Crystal, Space group, System, Functional, Remark, Result
In4Te2SeS, R3m, +2.25% biaxial (0001) strain at constant perpendicular cell length, r²SCAN+D4, -, "energy relative to the unstrained cell 7.953 meV/atom; mean in-plane stress, positive in tension 1.690 GPa"
Zn8S5Se2Te, P3m1, +1.5% biaxial (0001) strain at constant perpendicular cell length, Stillinger-Weber (force field), -, "energy relative to the unstrained cell 7.028 meV/atom; mean in-plane stress, positive in tension 3.327 GPa"
Cu2BaO2, I41/amd, -1.5% (110) biaxial strain, rigid-ion Morse (force field), doubtful: it relaxed to a cell whose proportions differ from the given one's by over 8%, "energy relative to the unstrained cell 1.919 meV/atom; mean in-plane stress, positive in tension -1.279 GPa"
GeO2, C2/m, -0.5% uniaxial strain along [001], PBEsol, -, "energy relative to the unstrained cell 0.044 meV/atom; uniaxial stress, positive in tension -0.118 GPa"
Zn2Sr2As3, C2/m, -3.6% (001) biaxial strain, PET-OMAD-S (machine-learned potential), -, "energy relative to the unstrained cell 19.89 meV/atom; mean in-plane stress, positive in tension -3.954 GPa"
NbOBrI2, C2/m, "+1% biaxial strain in the (010) plane, other dimensions held", MACE-MPA-0+D3(BJ) (machine-learned potential), -, "energy relative to the unstrained cell 0.561 meV/atom; mean in-plane stress, positive in tension 0.279 GPa"
SnMn16Ge, C2/m, +2.4% uniaxial strain parallel to [010], PBEsol, -, "energy relative to the unstrained cell 4.828 meV/atom; uniaxial stress, positive in tension 5.697 GPa"
Zn2Be2STe3, R3m, "+2.25% shear, axes [11-20] and [0001]", LDA, -, energy relative to the unstrained cell 1.075 meV/atom; shear stress 0.695 GPa
nevskite (BiSe), P-3m1, -1.5% uniaxial strain along [1-100], SevenNet-l3i5+D3(BJ) (machine-learned potential), -, "energy relative to the unstrained cell 0.622 meV/atom; uniaxial stress, positive in tension -0.443 GPa"
Ba3Ge4, Cmmm, -1.5% (001) biaxial strain, PET-MAD-S 1.6 (machine-learned potential), -, "energy relative to the unstrained cell 2.842 meV/atom; mean in-plane stress, positive in tension -0.980 GPa"
YPtAlGe, Cmcm, -1.5% biaxial strain in the (001) plane, PET-OMAD-S (machine-learned potential), -, "energy relative to the unstrained cell 3.058 meV/atom; mean in-plane stress, positive in tension -1.770 GPa"
γ-TiAl, P4/mmm, -0.5% uniaxial strain along [001], MACE-MPA-0 (machine-learned potential), -, "energy relative to the unstrained cell 0.122 meV/atom; uniaxial stress, positive in tension -0.482 GPa"
indium monoselenide, -, "isolated sheet, uniaxial ε = +0.8% along the shortest lattice translation", PET-OMAD-S+D3(BJ) (machine-learned potential), -, "energy relative to the unstrained cell 0.280 meV/atom; uniaxial stress, positive in tension 0.346 N/m"
indium germanate, Fd-3m, +2.4% uniaxial strain parallel to [110], r2SCAN, -, "energy relative to the unstrained cell 3.824 meV/atom; uniaxial stress, positive in tension 5.017 GPa"
B2PAs, R3m, +1.2% (10-10) biaxial strain, MACE-MPA-0 (machine-learned potential), -, "energy relative to the unstrained cell 3.818 meV/atom; mean in-plane stress, positive in tension 3.906 GPa"
In6Mg2SrBa, C222, -4.5% (001) biaxial strain, PET-OMat-S (machine-learned potential), -, "energy relative to the unstrained cell 27.36 meV/atom; mean in-plane stress, positive in tension -3.390 GPa"
Ta2PbKO6, Fm-3m, +1% uniaxial strain parallel to [110], SevenNet-0 (machine-learned potential), -, "energy relative to the unstrained cell 0.806 meV/atom; uniaxial stress, positive in tension 1.946 GPa"
Sb2InSn, P4/mmm, -3% biaxial (001) strain at constant perpendicular cell length, PET-OMAD-S (machine-learned potential), -, "energy relative to the unstrained cell 25.13 meV/atom; mean in-plane stress, positive in tension -5.268 GPa"
SrPb4Te5, R-3m, +1.6% (0001) biaxial strain, PET-OMat-S (machine-learned potential), -, "energy relative to the unstrained cell 2.546 meV/atom; mean in-plane stress, positive in tension 0.692 GPa"
CaLaPt2Ni6B2, P6/mmm, +2% biaxial strain in the (0001) plane, PET-OMat-S (machine-learned potential), -, "energy relative to the unstrained cell 8.724 meV/atom; mean in-plane stress, positive in tension 4.932 GPa"
Bi5SbS4Te5, P3m1, -1% (0001) biaxial strain, r²SCAN+D3(BJ), -, "energy relative to the unstrained cell 1.644 meV/atom; mean in-plane stress, positive in tension -0.853 GPa"
MgHf2Ni4Al, P-3m1, "+1% biaxial strain in the (10-10) plane, other dimensions held", MACE-MPA-0 (machine-learned potential), -, "energy relative to the unstrained cell 3.177 meV/atom; mean in-plane stress, positive in tension 3.331 GPa"
rutile VO2, P42/mnm, +1.12% shear strain between [110] and [001], PET-OMat-S (machine-learned potential), doubtful: it relaxed to a cell whose proportions differ from the given one's by over 8%, energy relative to the unstrained cell 0.431 meV/atom; shear stress 1.248 GPa
UO2Br, Cmcm, "uniaxially strained by +2.4% along [100], zero transverse strain", MACE-MPA-0+D3(BJ) (machine-learned potential), -, "energy relative to the unstrained cell 11.92 meV/atom; uniaxial stress, positive in tension 7.492 GPa"
Pt2SnHfSe8, P2/m, -1.5% (001) biaxial strain, rev-vdW-DF2, -, "energy relative to the unstrained cell 4.309 meV/atom; mean in-plane stress, positive in tension -1.932 GPa"
K2NiF4-type calcium orthogermanate, -, -1.5% (001) biaxial strain, rigid-ion Morse (force field), -, "energy relative to the unstrained cell 4.484 meV/atom; mean in-plane stress, positive in tension -4.228 GPa"
CoCr3, Pm-3n, "uniaxially strained by +1.6% along [001], zero transverse strain", PBEsol, -, "energy relative to the unstrained cell 4.036 meV/atom; uniaxial stress, positive in tension 7.611 GPa"
copper metavanadate, P-1, -2% uniaxial strain parallel to [001], MACE-MPA-0+D3(BJ) (machine-learned potential), -, "energy relative to the unstrained cell 0.169 meV/atom; uniaxial stress, positive in tension 0.696 GPa"
W3MoS8, Imm2, -1% uniaxial strain parallel to [100], PET-OMat-S+D3(BJ) (machine-learned potential), -, "energy relative to the unstrained cell 1.201 meV/atom; uniaxial stress, positive in tension -2.218 GPa"
strontium hafnate, Cmcm, -1% uniaxial strain parallel to [100], PET-OMAD-S (machine-learned potential), -, "energy relative to the unstrained cell 0.495 meV/atom; uniaxial stress, positive in tension -0.789 GPa"
Mg2Pb4Se5Te, P-3m1, +2.4% (11-20) biaxial strain, PET-OMAD-S (machine-learned potential), -, "energy relative to the unstrained cell 7.877 meV/atom; mean in-plane stress, positive in tension 1.886 GPa"
WNb, Amm2, -0.8% uniaxial strain parallel to [001], MACE-MPA-0 (machine-learned potential), -, "energy relative to the unstrained cell 0.634 meV/atom; uniaxial stress, positive in tension -1.462 GPa"